Simulation summary

| compound | case | functional | remark | highest force resisting detachment of HF from the surface [eV/Å] | distance risen by the HF when the restoring force peaks [angstrom] | angle between the HF velocity and the surface normal at the moment of escape [°] | parallel kinetic energy E∥ of HF on clearing the surface [eV] | internal (rotational + vibrational) kinetic energy of the ejected HF as it comes clear [eV] | kinetic energy Ek of the slab as the HF comes free of the surface [eV] |
|---|---|---|---|---|---|---|---|---|---|
| NH₂/NH-covered β-Si₃N₄(0001) (6.0/6.0 per nm²) after addition of HF at 1.3 per nm² | recoil ejection of HF from the surface, kick along the outward normal to the group HF as a whole, which has no covalent bonds to the surface and whose F lies 0.94 Å below the highest atom, 1.50 nm² cell at 0 K, one trajectory after a recoil of 1.511 eV | r²SCAN molecular dynamics | may be off, as the trajectory didn't conserve energy well | 0.63 | 0.550 | 33 | 0.14 | 0.02 | 0.20 |